Simulation summary

Compound; Symmetry; Case; Theory; Remark; Density of states within about 0.2 eV of the Fermi level [states/eV per atom]
cubic Ti₃Sn; Pm3̄m; (001)-plane biaxial strain: -1.6%; DFT-HSE06; doubtful: the average over energy may be far from the value at the Fermi level itself, and can even change the other way; 0.754